First-principles data

Calculations on GePSe (space group Pnna) with r²SCAN+rVV10 shifted to the HSE06 gap yield a RI at 589 nm (along a) of 3.20, a refractive index at 589 nm for light polarized along b of 3.25 and a refractive index nc at 589 nm of 3.06.
Calculations on Na4Y3NpSe8 (space group R-3m) with r²SCAN+rVV10 yield a hole eff. mass (ab plane) of 1.1 m₀.
Calculations on CrNO5Ta2 (space group Pmn2_1) with HSE06 yield a calculated smallest direct gap of 3.31 eV and a calculated band-gap energy (incl. SOC) of 3.20 eV.
With r²SCAN+U+rVV10, we obtain for the nickel hafnium chloride NiHfCl6 (space group P-31c) a modulus of the hafnium nuclear quadrupole coupling e²Qq/h of 180 MHz, a highest zero-field quadrupole resonance frequency of the Hf nuclei of 38.5 MHz, an electric field gradient Vzz at Cl of -7.52 ×10²¹ V/m², a Cl quadrupolar asymmetry parameter ηQ of 0.45, a modulus of the chlorine nuclear quadrupole coupling e²Qq/h of 14.8 MHz and a highest zero-field quadrupole resonance frequency of the Cl nuclei of 7.67 MHz.